We ran r²SCAN+rVV10 on orthorhombic Ag3PS4(010) covered by D88 Ti5Si3(0001) and found that its minimum distance across the interface d_min is 2.32 angstrom and its interfacial dipole is -1.91 eV.

We ran r²SCAN+rVV10 on Fm-3m TiC(100) on Fm-3m PbTe(100) (remark: this method failed a lab check: work of separation) and found that its work of separation W_sep is 0.70 J/m2.

We ran r²SCAN+rVV10 with HSE06 band edges on hexagonal CuAlO2(10-10) on orthorhombic GeS(100) and found that its valence band offset ΔEv (positive if lower in GeS) is -1.13 eV and its conduction band offset ΔEc (positive if lower in GeS) is 0.68 eV.

When cubic ScF3(100) covered by spinel ZnCr2O4(100) is calculated with r²SCAN+rVV10, the work of separation W_sep is 2.01 J/m2, the minimum distance across the interface d_min is 1.83 angstrom and the interfacial dipole is -0.84 eV.

When antifluorite Li2O(111) on rhombohedral PrAlO3(0001) is calculated with r²SCAN+rVV10 with HSE06 band edges (remark: 4f levels left out), the valence band offset ΔEv (positive if lower in PrAlO3) is 2.45 eV and the conduction band offset ΔEc (positive if lower in PrAlO3) is 3.67 eV.

We ran a dielectric-dependent hybrid + spin-orbit coupling on β-Al0.75Ga1.25O3/β-AlGaO3 on β-AlGaO3(−201) (remark: this method failed a lab check: barrier for holes) and found that its valence band offset ΔEv (positive if lower in β-AlGaO3) is 0.075 eV.

When crystalline AlW on amorphous Al2O3, interfacial oxygen 4.5 nm⁻² is calculated with r²SCAN with HSE06 band edges (remark: a learned potential made the glass; doubtful), the p-type barrier height is 4.387 eV.

When rosiaite-type PbSb2O6(10-12) on hexagonal GaN(11-20) is calculated with r²SCAN+rVV10 with HSE06 band edges, the valence band offset ΔEv (positive if lower in GaN) is -1.31 eV and the conduction band offset ΔEc (positive if lower in GaN) is -1.30 eV.